Crystal & Space group & System & Method & Substitution energy [eV] \\
\hline
Zn3Ta2O8 & C2/c & Bi substituting for Zn (site 1 of 2), 1 in 6 & r²SCAN+D3(BJ) & 3.46 \\
cubic AlCr$_4$V & F$\bar{4}$3m & iron-on-chromium substitution, 1 in every 16 substituted & PBEsol & -0.26 \\